[transition-state theory on r²SCAN+rVV10] Si₂₂C₂₂O₃₃H₆₆ model of organosilicate glass (SiCOH) with a methyl-to-silicon ratio of 1, one CH4 molecule, at the bottleneck in one periodic cell, closest contact 2.25 Å between H of the gas and O of the glass, opening centred 1.79 Å from the nearest atom of the undisturbed structure (remark: not checked against measurements; the glass is a bond-switching model; one of the path's saddles is unconfirmed, so the barrier may be too low; a lower path may be missing; uncertain by an order of magnitude or more; a real film may be far more permeable): log10 of the permeability in mol/(m s Pa) (that cell's, dilute gas, 25 °C) = -21.0, log10 of the permeability in mol/(m s Pa) (that cell's, dilute gas, 200 °C) = -18.6, log10 of the permeability in mol/(m s Pa) (that cell's, dilute gas, 400 °C) = -17.3
[transition-state theory on r²SCAN+rVV10] organosilicate glass (SiCOH) with CH2 as a quarter of its bridges (modelled as Si32C16O48H32), one H2O molecule, at one cell's bottleneck, in a ring of 7 Si and 7 O atoms, centred 2.32 Å from the nearest atom of the undisturbed glass, closest contact H to O 1.78 Å (remark: not checked against measurements; the glass is a bond-switching model; may hold only below about 10^4 Pa; uncertain by an order of magnitude or more; a real film may be far more permeable): log10 of the permeability in mol/(m s Pa) (that cell's, dilute gas, 25 °C) = -14.8
[transition-state theory on r²SCAN on r²SCAN+rVV10 geometries] porous OSG (SiCOH) with CH3/Si = 2/3 (Si₂₇C₁₈O₄₅H₅₄ cell), one HCl molecule (remark: not checked against measurements; the glass is a bond-switching model; uncertain by an order of magnitude or more; a real film may be far more permeable; in some cells a lower path may be missing, or the top is approximate, as no saddle converged, or the gas only turns or shifts at the saddle): log10 of the permeability in mol/(m s Pa) (dilute gas, 200 °C, median over 5 cells) = -13.0, log10 of the permeability in mol/(m s Pa) (dilute gas, 400 °C, median over 5 cells) = -13.0
[transition-state theory on rev-vdW-DF2 on r²SCAN+rVV10 geometries] amorphous SiO2, one Ar atom (remark: not checked against measurements; a learned potential made the glass; uncertain by an order of magnitude or more): log10 of the permeability in mol/(m s Pa) (dilute gas, 25 °C, median over 5 cells) = -35.5, log10 of the permeability in mol/(m s Pa) (dilute gas, 200 °C, median over 5 cells) = -27.6, log10 of the permeability in mol/(m s Pa) (dilute gas, 400 °C, median over 5 cells) = -23.6, log10 of the permeability in mol/(m s Pa) (dilute gas, 900 °C, median over 5 cells) = -19.6
[transition-state theory on r²SCAN+rVV10] amorphous silicon oxycarbide with 9% C and no H (modelled as Si42C10O64), one H2O molecule, at one cell's bottleneck, in a ring of 9 Si and 9 O atoms, centred 2.36 Å from the nearest atom of the undisturbed glass, closest contact H to O 1.71 Å (remark: not checked against measurements; the glass is a bond-switching model; may hold only below about 10^1 Pa; for the intact gas, which may also react with the glass; uncertain by an order of magnitude or more; a real film may be far more permeable): log10 of the permeability in mol/(m s Pa) (that cell's, dilute gas, 25 °C) = -16.5
[transition-state theory on r²SCAN on r²SCAN+rVV10 geometries] 7 at.% F-doped silica glass (SiOF) modeled as Si₃₆F₈O₆₈, one N2 molecule (remark: not checked against measurements; the glass is a bond-switching model; uncertain by an order of magnitude or more; a real film may be far more permeable): log10 of the permeability in mol/(m s Pa) (dilute gas, 25 °C, median over 5 cells) = -28.9, log10 of the permeability in mol/(m s Pa) (dilute gas, 200 °C, median over 5 cells) = -23.7, log10 of the permeability in mol/(m s Pa) (dilute gas, 400 °C, median over 5 cells) = -20.9, log10 of the permeability in mol/(m s Pa) (dilute gas, 900 °C, median over 5 cells) = -18.1
[transition-state theory on rev-vdW-DF2 on r²SCAN+rVV10 geometries] Si₄O₅N₂ in non-crystalline form, one Xe atom (remark: not checked against measurements; a learned potential made the glass; uncertain by an order of magnitude or more; a real film may be far more permeable): log10 of the permeability in mol/(m s Pa) (dilute gas, 25 °C, median over 5 cells) = -88.0, log10 of the permeability in mol/(m s Pa) (dilute gas, 200 °C, median over 5 cells) = -60.8, log10 of the permeability in mol/(m s Pa) (dilute gas, 400 °C, median over 5 cells) = -47.0, log10 of the permeability in mol/(m s Pa) (dilute gas, 900 °C, median over 5 cells) = -33.0
[transition-state theory on r²SCAN+rVV10] amorphous Si₃₆N₂₂C₂₈H₅₄ (SiCN:H, [H] = 39 at.%), one He atom, at the bottleneck in one periodic cell, closest contact 2.17 Å between He of the gas and H of the glass, opening centred 1.88 Å from the nearest atom of the undisturbed structure (remark: not checked against measurements; the glass is a bond-switching model; uncertain by an order of magnitude or more; a real film may be far more permeable): log10 of the permeability in mol/(m s Pa) (that cell's, dilute gas, 25 °C) = -15.3, log10 of the permeability in mol/(m s Pa) (that cell's, dilute gas, 200 °C) = -14.4, log10 of the permeability in mol/(m s Pa) (that cell's, dilute gas, 400 °C) = -13.9
[transition-state theory on r²SCAN+rVV10] H-containing amorphous SiBCN (8 at.% H, simulated as Si₂₈B₂₄N₅₄C₈H₁₀), one Kr atom (remark: not checked against measurements; the glass is a bond-switching model; may hold only below about 10^5 Pa; uncertain by an order of magnitude or more; a real film may be far more permeable): log10 of the permeability in mol/(m s Pa) (dilute gas, 25 °C, median over 5 cells) = -52.0
[transition-state theory on r²SCAN+rVV10] amorphous Si₄₆N₃₂C₂₆H₂₈ (SiCN:H, [H] = 21 at.%), one H2O molecule, at the bottleneck of one cell, ring of 11 Si, 5 C and 6 N atoms, centered 1.71 Å from the nearest atom of the unperturbed glass, shortest contact H–H 1.60 Å (remark: not checked against measurements; the glass is a bond-switching model; for the intact gas, which may also react with the glass; uncertain by an order of magnitude or more; a real film may be far more permeable): log10 of the permeability in mol/(m s Pa) (that cell's, dilute gas, 200 °C) = -15.8, log10 of the permeability in mol/(m s Pa) (that cell's, dilute gas, 400 °C) = -15.7
[transition-state theory on rev-vdW-DF2 on r²SCAN+rVV10 geometries] a-C:H with 36 at.% H (modeled as C₉₆H₅₄), one Ne atom (remark: not checked against measurements; the glass is a bond-switching model; uncertain by an order of magnitude or more; a real film may be far more permeable): log10 of the permeability in mol/(m s Pa) (dilute gas, 25 °C, median over 5 cells) = -29.2, log10 of the permeability in mol/(m s Pa) (dilute gas, 200 °C, median over 5 cells) = -23.4, log10 of the permeability in mol/(m s Pa) (dilute gas, 400 °C, median over 5 cells) = -20.5
[transition-state theory on r²SCAN+rVV10] H-containing amorphous SiOCN (11 at.% H, simulated as Si₄₀O₄₀N₁₈C₁₀H₁₄), one Ar atom, one cell's bottleneck, 9 Si/6 N/3 O ring, center 1.59 Å from nearest pristine-glass atom, min. contact 2.31 Å (Ar–H) (remark: not checked against measurements; the glass is a bond-switching model; may hold only below about 10^5 Pa; uncertain by an order of magnitude or more; a real film may be far more permeable): log10 of the permeability in mol/(m s Pa) (that cell's, dilute gas, 25 °C) = -32.1
[transition-state theory on r²SCAN+rVV10] SiO₂ glass with six Si atoms per OH group (represented by Si₃₆O₇₅H₆), one H2O molecule, at the bottleneck in one periodic cell, closest contact 2.34 Å between H of the gas and O of the glass, opening centred 2.34 Å from the nearest atom of the undisturbed structure (remark: not checked against measurements; the glass is a bond-switching model; may hold only below about 10^1 Pa; a lower path may be missing; uncertain by an order of magnitude or more; a real film may be far more permeable): log10 of the permeability in mol/(m s Pa) (that cell's, dilute gas, 25 °C) = -12.0
[transition-state theory on r²SCAN+rVV10] OSG (SiCOH) with one methyl group per three Si atoms (modeled as Si₃₀C₁₀O₅₅H₃₀), one NH3 molecule, one supercell's bottleneck, ring window of 13 Si + 13 O atoms, centered 1.11 Å from the nearest atom of the guest-free host, minimum contact distance d(H–H) = 2.08 Å (remark: not checked against measurements; the glass is a bond-switching model; a lower path may be missing; the top is approximate, as no saddle converged; uncertain by an order of magnitude or more; a real film may be far more permeable): log10 of the permeability in mol/(m s Pa) (that cell's, dilute gas, 200 °C) = -17.9, log10 of the permeability in mol/(m s Pa) (that cell's, dilute gas, 400 °C) = -16.9
[transition-state theory on r²SCAN+rVV10] P2O5-SiO2 glass with an atomic ratio Si:P of 8:1 (model composition Si₃₂P₄O₇₄), one CH4 molecule, in the ring of 7 Si, 2 P and 9 O forming one cell's limiting constriction, whose centre lies 1.8 Å from the nearest atom of the undistorted network, shortest contact 2.02 Å for H···O (remark: not checked against measurements; the glass is a bond-switching model; uncertain by an order of magnitude or more; a real film may be far more permeable): log10 of the permeability in mol/(m s Pa) (that cell's, dilute gas, 25 °C) = -45.3, log10 of the permeability in mol/(m s Pa) (that cell's, dilute gas, 200 °C) = -34.3, log10 of the permeability in mol/(m s Pa) (that cell's, dilute gas, 400 °C) = -28.6, log10 of the permeability in mol/(m s Pa) (that cell's, dilute gas, 900 °C) = -22.8
[transition-state theory on r²SCAN on r²SCAN+rVV10 geometries] borophosphosilicate glass with three B and two P to 14 Si (modelled as Si28B6P4O75), one Ne atom (remark: not checked against measurements; the glass is a bond-switching model; uncertain by an order of magnitude or more; a real film may be far more permeable; in some cells the top is approximate, as no saddle converged): log10 of the permeability in mol/(m s Pa) (dilute gas, 25 °C, median over 5 cells) = -19.3, log10 of the permeability in mol/(m s Pa) (dilute gas, 200 °C, median over 5 cells) = -17.1, log10 of the permeability in mol/(m s Pa) (dilute gas, 400 °C, median over 5 cells) = -16.0, log10 of the permeability in mol/(m s Pa) (dilute gas, 900 °C, median over 5 cells) = -14.9